clean Mo(110) surface, surface Mo atom (bonded to 10 Mo, and to Cl and Al of the adsorbate; 0.1 Å above the adsorbate-free surface's top heavy atom) beside intact adsorbed AlMeCl2, at a coverage of 0.89/nm²
functional: r2SCAN ΔSCF on r2SCAN+rVV10 geometries
remark: its lab check passed, but had no case like this; at best metastable, as a reacted form is lower
E_B(Mo 3d5/2) (E_F = 0, calibrated to one experimental line): 227.90 eV
binding energy offset of the molybdenum 3d5/2 photoemission peak from the substrate's own peak: 0.00 eV
ΔBE_initial(Mo 3d5/2) vs. substrate peak: 0.13 eV
final-state contribution to the Mo 3d5/2 core-level shift relative to the substrate peak: -0.13 eV